Computed values

Q: What does r²SCAN give for MgZnO2 in R3m (+1.2% biaxial strain in the (0001) plane) (remark: doubtful)?
A: The harmonic mean of the directional hole effective masses is 0.798 m₀.

Q: What does GGA-PBE give for tetragonal LaTi<sub>2</sub>TaO<sub>8</sub> (lanthanum titanium tantalum oxide) in I-4m2?
A: The harmonic mean of the directional hole effective masses is 1.362 m₀, the Voigt–Reuss–Hill shear modulus is 52.59 GPa, the Young's modulus (Voigt–Reuss–Hill average) is 142.9 GPa, the c<sub>11</sub> is 295.4 GPa and the c<sub>12</sub> is 72.38 GPa.

Q: What does GGA-PBE give for monoclinic MgCdZn<sub>2</sub>O<sub>4</sub> (magnesium cadmium zinc oxide) in Pm (+1.6% (001) biaxial strain, out-of-plane dimension fixed)?
A: The harmonic mean of the directional hole effective masses is 0.514 m₀, the total energy per atom referenced to zero strain is 4.962 meV atom⁻¹ and the mean in-plane stress (negative in compression) is 3.774 GPa.

Task: estimate the mBJ result for Mg2GeHfO6 in R3 (remark: doubtful).
Answer: harmonic mean of the directional hole effective masses 1.642 m₀

Q: What does rev-vdW-DF2 give for orthorhombic WMo<sub>3</sub>Te<sub>8</sub> (tungsten molybdenum telluride) in Imm2 (shear strain of +1.5% between the [001] and [010] directions)?
A: The harmonic mean of the directional hole effective masses is 1.502 m₀, the total energy per atom referenced to zero strain is 0.372 meV atom⁻¹ and the shear stress σ<sub>s</sub> is 0.318 GPa.

Q: What does GGA-PBE give for trigonal InGaN<sub>2</sub> (indium gallium nitride) in P3m1 (pressurized to 6 GPa)?
A: The harmonic mean of the directional hole effective masses is 0.156 m₀.

Q: What does BLYP+D3(BJ) give for hexagonal Ga<sub>2</sub>SeS in P6<sub>3</sub>mc (-1.5% (0001) biaxial strain, out-of-plane dimension fixed)?
A: The harmonic mean of the directional hole effective masses is 0.262 m₀, the total energy per atom referenced to zero strain is 3.924 meV atom⁻¹ and the mean in-plane stress (negative in compression) is -2.003 GPa.

Q: What does r²SCAN give for SnSiO4 in I41md (-1.2% biaxial strain in the (001) plane)?
A: The harmonic mean of the directional hole effective masses is 1.362 m₀, the total energy per atom referenced to zero strain is 3.826 meV atom⁻¹ and the mean in-plane stress (negative in compression) is -4.763 GPa.

Experimentally, unstrained GaP (sphalerite, F-43m) has a hole mass of 0.67 m_e.
Q: What does PBE+D3 give for zinc-blende gallium phosphide in F-43m (uniaxial [110] strain of +1%)?
A: The harmonic mean of the directional hole effective masses is 0.214 m₀, the total energy per atom referenced to zero strain is 0.801 meV atom⁻¹ and the σ<sub>uniaxial</sub> (tensile > 0) is 1.306 GPa.

Q: What does GGA-PBE give for orthorhombic ZnCd<sub>3</sub>Te<sub>2</sub>Se<sub>2</sub> in Cmm2 ((010) biaxial strain, ε = +1%)?
A: The harmonic mean of the directional hole effective masses is 0.137 m₀, the total energy per atom referenced to zero strain is 1.164 meV atom⁻¹ and the mean in-plane stress (negative in compression) is 0.707 GPa.

Q: What does GGA-PBE give for K4HgAs2 in R-3m?
A: The harmonic mean of the directional hole effective masses is 1.948 m₀.

Task: estimate the GGA-PBEsol result for hexagonal Y<sub>2</sub>ScAlO<sub>6</sub> (yttrium scandium aluminum oxide) in P-6m2.
Answer: harmonic mean of the directional hole effective masses 1.414 m₀, Voigt–Reuss–Hill shear modulus 76.84 GPa, Young's modulus (Voigt–Reuss–Hill average) 200.6 GPa, c<sub>11</sub> 259.6 GPa and c<sub>12</sub> 131.8 GPa

Task: estimate the BLYP result for monoclinic CaTeO<sub>3</sub> (calcium tellurite) in P2<sub>1</sub>/m.
Answer: harmonic mean of the directional hole effective masses 6.440 m₀

Q: What does r2SCAN+D3(BJ)-ATM give for monoclinic Ga<sub>4</sub>ScAlN<sub>6</sub> (gallium scandium aluminum nitride) in Cm (uniaxial [001] strain of -2.4%)?
A: The harmonic mean of the directional hole effective masses is 0.711 m₀, the total energy per atom referenced to zero strain is 4.893 meV atom⁻¹ and the σ<sub>uniaxial</sub> (tensile > 0) is -5.472 GPa.

Q: What does PBE+D3(BJ) give for P-gold(I) bromide (uniaxial [100] strain of -0.75%) (remark: doubtful)?
A: The harmonic mean of the directional hole effective masses is 0.706 m₀.

Q: What does mBJ give for tetragonal SnHfSi<sub>2</sub>O<sub>8</sub> in I-4m2?
A: The harmonic mean of the directional hole effective masses is 2.946 m₀.

Task: estimate the GGA-PBEsol result for orthorhombic SrCa<sub>3</sub>Zn<sub>2</sub>N<sub>4</sub> (strontium calcium zinc nitride) in Amm2 (remark: doubtful).
Answer: harmonic mean of the directional hole effective masses 0.762 m₀

Task: estimate the GGA-PBEsol result for monoclinic AgZn<sub>2</sub>GaO<sub>4</sub> (silver zinc gallium oxide) in P2/m (+2.4% axial strain along [001] at fixed cross-section).
Answer: harmonic mean of the directional hole effective masses 0.621 m₀, total energy per atom referenced to zero strain 6.035 meV atom⁻¹ and σ<sub>uniaxial</sub> (tensile > 0) 7.422 GPa

When unstrained SiC (4H, P63mc) is measured, the hole mass is 1 m_e (density-of-states).
Q: What does SCAN give for 4H-silicon carbide ((0001) biaxial strain, ε = +0.5%)?
A: The harmonic mean of the directional hole effective masses is 0.583 m₀.

Q: What does GGA-PBEsol give for rhombohedral HfZrO<sub>4</sub> (HZO) in R-3m?
A: The harmonic mean of the directional hole effective masses is 0.703 m₀.

When unstrained C (diamond, Fd-3m) is measured, the hole mass is 0.75 m_e (298 K).
Q: What does rSCAN give for cubic C (carbon) in Ia-3 ((110) biaxial strain, ε = +2.4%)?
A: The harmonic mean of the directional hole effective masses is 0.468 m₀.

Measurements on unstrained ZnO (wurtzite, P63mc) find a hole mass of 0.59 m_e.
Q: What does PBE+D4+U give for cubic ZnO (zinc oxide) in F-43m (shear strain of +5.4% between the [001] and [110] directions)?
A: The harmonic mean of the directional hole effective masses is 0.555 m₀, the total energy per atom referenced to zero strain is 7.807 meV atom⁻¹ and the shear stress σ<sub>s</sub> is 4.016 GPa.

Task: estimate the GLLB-SC result for Li2O in Fm-3m (at 4.5 GPa).
Answer: harmonic mean of the directional hole effective masses 1.656 m₀

Task: estimate the mBJ result for tetragonal Li<sub>4</sub>NaF<sub>5</sub> (lithium sodium fluoride) in I4/mmm (remark: doubtful).
Answer: harmonic mean of the directional hole effective masses 3.247 m₀

Q: What does DFT-LDA give for AlBP2 in Pm?
A: The harmonic mean of the directional hole effective masses is 0.355 m₀.

Q: What does mBJ give for tetragonal CaSrZr<sub>2</sub>O<sub>6</sub> (calcium strontium zirconium oxide) in P4/mmm (remark: doubtful)?
A: The harmonic mean of the directional hole effective masses is 1.509 m₀.

Q: What does SCAN give for tetragonal CdSc<sub>2</sub>S<sub>4</sub> (cadmium scandium sulfide) in I-4?
A: The harmonic mean of the directional hole effective masses is 2.457 m₀.

Task: estimate the DFT-LDA result for Ga5AlN6 in R3.
Answer: harmonic mean of the directional hole effective masses 0.480 m₀

Q: What does DFT-LDA give for spinel hafnium(IV) nitride?
A: The harmonic mean of the directional hole effective masses is 0.637 m₀.

Q: What does revTPSS give for monoclinic Pb<sub>8</sub>S<sub>3</sub>Se<sub>3</sub>Te<sub>2</sub> in Pm (remark: doubtful)?
A: The harmonic mean of the directional hole effective masses is 0.258 m₀.

Q: What does GGA-PBEsol give for rhombohedral La<sub>2</sub>ScAlO<sub>6</sub> (lanthanum scandium aluminum oxide) in R-3 ((0001) biaxial strain, ε = +2%)?
A: The harmonic mean of the directional hole effective masses is 0.965 m₀, the total energy per atom referenced to zero strain is 10.50 meV atom⁻¹ and the mean in-plane stress (negative in compression) is 7.213 GPa.

Q: What does r²SCAN give for BaPbHf2O6 in P4/mmm (-2.4% biaxial strain in the (001) plane, other dimensions held)?
A: The harmonic mean of the directional hole effective masses is 0.536 m₀, the total energy per atom referenced to zero strain is 24.25 meV atom⁻¹ and the mean in-plane stress (negative in compression) is -12.06 GPa.